Calculated properties

formula  symmetry  theory  ρ [g/cc]  formation energy ΔE_cp relative to the most competing phases [meV per atom]  N(E_F) [per eV per atom]
HfTa2Te6  C2/m, No. 12  r2SCAN+D4  8.43  41  0.58